{"formula": "KI", "sg": "Immm", "case": "Te substituting for I, under -2.25% of biaxial strain in the (110) plane, 25% Te", "xc": "WC", "M_tot per cell [Bohr magnetons]": 1, "maximum spin magnetic moment on a single atom [Bohr magnetons]": 0.914}
{"formula": "Mg2SnSiN4", "sg": "I-4", "case": "C substituting for N, 1 in 20", "xc": "PW91", "M_tot per cell [Bohr magnetons]": 0.999, "maximum spin magnetic moment on a single atom [Bohr magnetons]": 0.325}
{"formula": "tetragonal ordered Zr0.5Hf0.5O2", "sg": "I-4m2", "case": "Al substitutional on Hf (AlHf), 1 of 5 replaced", "xc": "vdW-DF-cx", "M_tot per cell [Bohr magnetons]": 1, "maximum spin magnetic moment on a single atom [Bohr magnetons]": 0.202}
{"formula": "hexagonal ordered W0.75Mo0.25Se2", "sg": "P-6m2", "case": "I substitutional on Se (ISe) (site 1 of 4), 1 of 24 replaced", "xc": "DFT (LDA)", "remark": "doubtful", "M_tot per cell [Bohr magnetons]": 0.221, "maximum spin magnetic moment on a single atom [Bohr magnetons]": 0.047}